1. pristine monoclinic HfO2(-111) slab after adding 0.8 HCl per nm² as adsorbate, 1.31 nm² cell: r2SCAN+rVV10 shift of the vacuum level from the unmodified surface, relative to the potential deep in the slab 0.08 eV
2. β-Si3N4, selenium incorporated on the nitrogen sublattice (Se(N)), on the 2c site with 3 Si neighbours at a mean 1.73 Å: DD-RSH-CAM (remark: the carriers may be the host's own; a charge may not be stable; this method missed its lab check) (2+/3+) charge transition level above the VBM 0.58 eV, (2+/3+) charge transition level below the CBM 6.30 eV
3. a-Al2O3 with an OH site density of 7.2 sites/nm², reaction [C2H5S2]* + MoO2Cl2 → Cl* + [C2H5S2]MoO2Cl at a full inhibitor layer of 1,2-ethanedithiol (bound by ethanedithiol + OH* → C2H5S2* + H2O; 2.7 per nm²), 1.11 nm² cell: rev-vdW-DF2//r2SCAN+rVV10 (remark: not checked against measurements; an unconfirmed saddle; one patch of a glass that a learned potential made; the slab has a lower form) TS energy relative to separated reactants -0.45 eV, barrier height measured from the adsorbed state 0.45 eV
4. product complex of the gas-phase ligand exchange Al(CH3CH(CH3)O)(CH3)2 + SiH2Cl2 → Al(CH3CH(CH3)O)(CH3)Cl + SiH2ClCH3, singlet: ωB97X-D3(BJ) S_rel (298 K, 1 bar, separated reactants as zero) -187.5 J/(mol K), length of the additional Al-Cl bond between the two reactants 2.43 Å, Mayer bond order of the additional Al–Cl bond between the two reactants 0.42, sum of Hirshfeld atomic charges Σq over the fragment from reactant 1 0.01 e
5. Pt2Mo-type VNi2 in Immm, r2SCAN structure, axes a < b < c: DFT (r2SCAN) specific Sharvin conductance, (001) plane 0.596 ×10¹⁵ S/m², specific Sharvin conductance, (100) plane 1.49 ×10¹⁵ S/m², specific Sharvin conductance, (010) plane 1.15 ×10¹⁵ S/m², specific Sharvin conductance, (110) plane 1.37 ×10¹⁵ S/m², specific Sharvin conductance, (101) plane 1.42 ×10¹⁵ S/m², specific Sharvin conductance, (011) plane 1.06 ×10¹⁵ S/m²
6. CH2 adsorbed on the Al-terminated RuAl(100) surface: rev-vdW-DF2 (remark: this method missed its lab check) formation energy ΔEf with respect to gaseous CH4 and H2 1.08 eV
7. Hf0.5Zr0.5O2:La (Pca2₁, 18.8% cation-site substitution, 4.69% of O sites vacant for charge balance), stress-free, one quasi-random Hf13Zr13La6O61 cell, single domain, axis 1 the long one and 3 along the polarization as counted from fluorite: DFT (PBEsol) (remark: not checked against measurements) piezoelectric modulus e31 -0.51 C/m², piezoelectric modulus e32 -0.47 C/m², piezoelectric modulus e15 -0.04 C/m², piezoelectric modulus e24 0.63 C/m²
8. SiCl3N(CH3)2 adsorbed on CsCl-type RuSi(110) with Ru/Si termination: optB88-vdW//rev-vdW-DF2 (remark: the same calculation in rev-vdW-DF2 missed its lab check on binding energies) adsorption free energy in the harmonic approximation at 200 °C and 10 Pa 0.52 eV, adsorption free energy in the harmonic approximation at 300 °C and 10 Pa 0.78 eV, adsorption free energy in the harmonic approximation at 400 °C and 10 Pa 1.05 eV
9. wurtzite GaN with Ca on 12.5% of the cation sites and compensating vacancies on 4.17% of the N sites, stress-free, one quasi-random Ga42Ca6N46 cell, uniform polarization reversal through the layered hexagonal structure: DFT (LDA) (remark: the same calculation in r2SCAN+rVV10 missed its lab check; real films switch at far lower fields) Ec,int from the path's maximum slope, forward direction 32.9 MV/cm, theoretical intrinsic coercivity from the steepest slope of the polarization-reversal path, backward 34.9 MV/cm
10. diamond cubic Si, indium hopping between interstitial positions, path: the lowest for long-range travel, charge +1: DFT (r2SCAN) (remark: a rival form or path lies close; it may have changed its form; this method missed its lab check) diffusion barrier at -1.5% volume change under isotropic (hydrostatic) strain 1.010 eV, diffusion barrier at +1.5% volume change under isotropic (hydrostatic) strain 0.954 eV
11. α-quartz SiO2(0001) with 9.7 geminal silanols per nm², surface O atom (bonded to H and Si, and to Al of the adsorbate; donating an H bond to O; 0.1 Å below the adsorbate-free surface's top heavy atom) beside intact adsorbed AlMe2Cl, coverage 0.70 per nm²: r2SCAN+rVV10 O–H bond length 1.01 Å, O–Si bond length 1.65 Å, oxygen–aluminum bond distance to the adsorbate 1.95 Å, H-to-acceptor separation in the H bond donated to oxygen 1.57 Å
12. AlH2Cl adsorbed on Ru(0001): optB88-vdW//rev-vdW-DF2 (remark: the same calculation in rev-vdW-DF2 missed its lab check) energy of adsorption (negative = exothermic) -3.44 eV, formation energy relative to Al(s), HCl(g) and H2(g) -3.83 eV